Computed values

the second transition state in the aqueous cleavage of the Si-O bond of Si(OH)F2-OSi(OH)3 (a cluster model of SiO2) by HF2⁻ with NH4⁺, 3 further explicit waters, etchant at 1 mol/L, its parts already together, associative path; at this point: Si-F forms and H transfer | B3LYP-D4/C-PCM | d(Si–O) for the bond to the leaving group 1.693 angstrom | unsigned wavenumber of the imaginary mode 112 cm^-1 | forming Si–F bond distance 2.298 angstrom | angle of the bond being formed to the leaving-group bond 85 °
H + Hf system (two neutral atoms in free space), lowest-energy state found, zero impact parameter, as a function of c.m. collision energy | scalar-relativistic Hartree-Fock (remark: not checked against measurements; lacks spin-orbit coupling, which matters here) | r<sub>min</sub> at 1 eV 1.316 angstrom | r<sub>min</sub> at 3 eV 1.212 angstrom | r<sub>min</sub> at 10 eV 1.006 angstrom | r<sub>min</sub> at 30 eV 0.774 angstrom | r<sub>min</sub> at 100 eV 0.542 angstrom
RuAl (Pm-3m), dissolved Cu, rich limits set by the pure elements or spontaneous vacancies, ignoring other compounds | RPBE on r2SCAN geometries (remark: the same calculation in r2SCAN missed its lab check; this route is in doubt) | equilibrium activation energy for diffusion by the Ru vacancy mechanism, relative to its most stable site (Ru-rich limit) 3.65 eV | Q (V_Al mechanism, equilibrium, Ru-rich, from the most stable site) 5.79 eV | Q (V_Ru mechanism, equilibrium, Al-rich, from the most stable site) 2.39 eV | equilibrium activation energy for diffusion by the Al vacancy mechanism, relative to its most stable site (Al-rich limit) 9.59 eV
the reaction Al(CH3)3Cl* + TiCpCl2* → Ti(CH3)CpCl2* + Al(CH3)2Cl* on Al-terminated Al3Ti(110) | harmonic transition-state theory on r2SCAN+rVV10//rev-vdW-DF2 (remark: the same calculation in rev-vdW-DF2 missed its lab check on barriers; an adsorbate has partly split; may include the slab's own magnetism; only an estimate, as no saddle converged) | 300 °C reverse rate constant per site at unit coverages, log10(k/s⁻¹) 4.7
a-TiO<sub>2</sub> slab with 4.1 surface OH per nm², reaction Ru(tmm)(CO)3 → Ru(tmm)(CO)2* + CO (Ru(tmm)(CO)3 = tricarbonyl(trimethylenemethane)ruthenium) at a full inhibitor layer of pyridine (bound by pyridine + H* → C5H6N*; 1.4 per nm²), 1.46 nm² periodic slab model | r2SCAN+rVV10 (remark: an unconfirmed saddle; one patch of a glass that a learned potential made; the reference layer relaxed to a lower form) | Ru–O distance between the reacting atoms in the transition state 2.71 angstrom | Ru–C distance between the reacting atoms in the transition state 2.68 angstrom
c-Si, complex of a H interstitial and a C interstitial, total magnetic moment 1 μB for q = 0 and 0 μB for q = -1 | DD-r2SCAN + one-dimensional multiphonon theory with HSE06 coupling (remark: such values missed their lab check badly, and real capture can be far faster) | σ<sub>n</sub>(T = 300 K) for direct multiphonon capture of an electron at a defect of charge 0 2.1e-14 cm²
tetragonal (P42/nmc) phase of Hf<sub>0.5</sub>Zr<sub>0.5</sub>O<sub>2</sub> doped with Mg on 6.25% of cation sites, with 3.12% of the O sites vacant for charge compensation, in-plane cell vectors of the polar phase's (001) plane scaled by -2% biaxial strain, own orientation of lowest energy, one special quasi-random Hf<sub>15</sub>Zr<sub>15</sub>Mg<sub>2</sub>O<sub>62</sub> cell | r2SCAN+rVV10 (remark: the tetragonal cell is distorted, and is tetragonal only on average) | effective coordination number of O 3.4 | average length of bonds to O 2.131 angstrom
amorphous phase of In-Ga-Zn-O with 1:1:4 cation stoichiometry, Ga atom (bonded to 4 O; 3.74 Å from the defect) at interstitial H (charge -1; as H on metal; nearest metals In at 1.8 Å, Ga at 2.4 Å, Zn at 2.6 Å, Zn at 2.7 Å and Ga at 3.3 Å) | LAK on r2SCAN geometries (remark: such values missed their lab check; a learned potential made the glass; usually not the lowest form at this charge) | ⁷¹Ga NMR quadrupolar coupling parameter C_Q 9.9 MHz
gas-phase conversion of IrF<sub>6</sub> to Ir(NH<sub>2</sub>NH)F<sub>5</sub> via protonolysis by N<sub>2</sub>H<sub>4</sub> with release of HF | ωB97X-D3(BJ) (remark: spin-contaminated) | d(Ir–N) of the new bond in the first product 1.94 angstrom | MBO of the newly formed Ir–N bond in product 1 0.98 | partial atomic charge (Hirshfeld) on Ir in product 1 0.65 e
(-111) face of bare monoclinic ZrO<sub>2</sub>, ordered monolayer of the phosphonic acid C18H39O3P (R-PO(OH)2 → RPO3H* + H*, R = octadecyl, H* on a surface anion), areal density 4.51 nm⁻², 2-molecule supercell | rev-vdW-DF2 (remark: this kind of calculation missed its lab check; such changes were mostly too negative; a proton has passed between the heads, so the equation gives their average form) | coating-induced work function change Δφ from the vacuum level shift under flat-band conditions -1.05 eV
BCl* → B* + Cl* on Mo(110) | harmonic transition-state theory on rev-vdW-DF2 (remark: this method missed its lab check on barriers) | decadic logarithm of the forward rate coefficient in s⁻¹ at 200 °C 8.1 | decadic logarithm of the forward rate coefficient in s⁻¹ at 300 °C 8.8 | decadic logarithm of the forward rate coefficient in s⁻¹ at 400 °C 9.2 | 300 °C reverse rate constant per site at unit coverages, log10(k/s⁻¹) 3.5
amorphous In-Ga-Zn oxide (In:Ga:Zn = 1:1:2), Ga atom (bonded to 4 O; 3.17 Å from the defect) at an O vacancy holding one H (charge -1; as H on metal; the missing O was bonded to 2 Ga and 1 Zn; nearest metals In at 1.8 Å, Zn at 2.1 Å, Ga at 2.7 Å, In at 3.0 Å and Ga at 3.1 Å) | HSE06 on r2SCAN geometries (remark: such values missed their lab check; a learned potential made the glass; it may ionize in a larger cell; metals trap two of the electrons, and in HSE06 such forms are almost never as stable as charge +1) | ⁷¹Ga NMR quadrupolar coupling parameter C_Q -12.9 MHz
m-phase HfO<sub>2</sub> (P21/c) with a carbon content of 3.12% of all cations, zero external stress, random alloy modelled by one Hf<sub>31</sub>CO<sub>64</sub> SQS | r2SCAN+rVV10 | monoclinic angle 99.4 ° | volume per cation 34.35 Å^3
gas-phase dissociative electron attachment e⁻ + VO(OMe) → V(OMe)⁻ + O | ωB97M-V//ωB97X-D3(BJ) (remark: not checked against measurements) | thermodynamic threshold (T = 0 K) 5.62 eV
amorphous Ta2O5 with 4.7 OH per nm², reaction Hf(NMe2)4 → HfC8H24N4(H2)* (in which the surface's O-H bond parts, with what it took from the surface in brackets; Hf(NMe2)4 = tetrakis(dimethylamido)hafnium) at a full inhibitor layer of bis(dimethylamino)dimethylsilane (bound by SiMe2(NMe2)2 + H* → SiC4H12N* + C2H7N; 3.1 per nm²), less one molecule per cell,, 1.27 nm² cell | r2SCAN+rVV10 (remark: not checked against measurements; a lower path may exist; from a constrained structure, not a true saddle; one patch of a glass that a learned potential made; the slab has a lower form) | saddle-point energy relative to the isolated reactants -0.21 eV | barrier height measured from the adsorbed state 0.74 eV
the gas-phase reaction Sc(acac)3 → Sc(CH3C(O)CHCO)(acac)2 + CH3, acac: acetylacetonate | RPBE//PBE0-D3(BJ) (remark: not checked against measurements) | reaction enthalpy at 298 K 338.5 kJ/mol
lone Rh adatom at a square-microfaceted A step on Cu(111) | RPBE (remark: the adatom is metastable, as it's lower once it enters or rearranges the surface) | adsorption energy difference between the foot of the step and the terrace (step minus terrace, negative if the step is favored) -0.945 eV
gas-phase dissociative ionization e⁻ + ZnH(hmds) → ZnH⁺ + hmds + 2 e⁻, hmds: bis(trimethylsilyl)amido | r2SCAN-D4//ωB97X-D3(BJ) (remark: not checked against measurements) | thermodynamic threshold (T = 0 K) 11.94 eV
RuSi (Pm-3m, no. 221), free-standing [100] nanowire (d = 0.81 nm), periodic Ru<sub>6</sub>Si<sub>6</sub> cell of 12 atoms, current parallel to the wire, at 300 K | DFT-r2SCAN (remark: not checked against measurements; magnetic here, unlike the bulk, perhaps spuriously; functionals differ widely on its moments; its moments gain little, and may vanish with more k-points) | Sharvin conductance 6.07 G₀ | ballistic conductance per unit area 0.921 ×10¹⁵ S/m² | per-area ballistic conductance ratio (G/A)/(G/A)_bulk 2.13 | electrical conductivity normalized to the bulk value for the same constant relaxation time 0.869 | majority-spin fraction of the ballistic conductance 42 %
amorphous phase of In-Ga-Zn-O with 4:1:1 cation stoichiometry, In atom (bonded to 5 O; 3.77 Å from the defect) at an O vacancy holding two H (charge +2; as one H on metal and a hydroxyl; the missing O was bonded to 2 In, 1 Ga and 1 Zn; nearest metals In at 1.6 Å, Ga at 2.4 Å, In at 2.5 Å, Zn at 2.8 Å and In at 3.7 Å) | LAK on r2SCAN geometries (remark: such values missed their lab check, which had only other elements; a learned potential made the glass) | ¹¹⁵In NMR quadrupolar coupling parameter C_Q -225 MHz
c-BN, Ti on the B site, defect charge +1, carrier-phonon scattering not included | PBEsol (partly with r2SCAN force constants) + T-matrix and Boltzmann transport (remark: the same calculation in r2SCAN missed its lab check on dopants that give free carriers; the defect's scattering is probably a little low; from a small supercell, whose images affect the defect strongly) | n<sub>defect</sub> for a 10% reduction in κ<sub>L</sub> at 300 K 2.7e+18 cm⁻³ | n<sub>defect</sub> for a 50% reduction in κ<sub>L</sub> at 300 K 5.1e+19 cm⁻³
a-Al<sub>2</sub>O<sub>3</sub> slab with 7.2 surface OH per nm², reaction C4H11Si* + H* → C4H10 + H2Si* at a full inhibitor layer of butylsilane (bound by SiH3(nBu) + H* → SiC4H11* + H2; 2.7 per nm²), 1.11 nm² periodic slab model | optB88-vdW//r2SCAN+rVV10 (remark: r2SCAN+rVV10 missed its lab check on layers' densities and losses; one patch of a glass that a learned potential made; the slab has a lower form) | activation energy 1.73 eV | ΔE<sub>r</sub> (products adsorbed on the surface) -0.55 eV | ΔE<sub>rxn</sub> to the separated products 0.25 eV | E<sub>des</sub> of the gaseous product 0.80 eV
baddeleyite-type HfO<sub>2</sub>, Ta interstitial, charge 0, spin 1/2, about C1 symmetry, nucleus: Hf with 7 O at 2.02 to 2.23 Å, 3.35 Å from the atom with the most spin | r2SCAN on HSE06 geometries | atomic spin population (Voronoi partitioning) 0.001 electrons
Ti + Xe system (two neutral atoms in free space), state: lowest found, energy reference: free atoms | scalar-relativistic PBE0 (remark: not checked against measurements) | interatomic potential at 0.6 Å 1085.2 eV | interatomic potential at 0.7 Å 644.2 eV | interatomic potential at 0.8 Å 411.3 eV | interatomic potential at 0.9 Å 275.1 eV | interatomic potential at 1 Å 186.9 eV | interatomic potential at 1.1 Å 126.2 eV